DFT results

Within PBEsol, the monoclinic CuGaOS (110) surface (P2_1/c, monoclinic) (slab thickness = 8.9 Å) is found to have a surface energy of 0.37 J/m2.
Within r2SCAN+D3(BJ), Ta-site Nb (site 1 of 3) in hexagonal TaSe2 (tantalum(IV) selenide) (P-6m2, hexagonal) (1 of 12 replaced) is found to have a density of states within about 0.4 eV of the Fermi level of 0.645 states/eV per atom.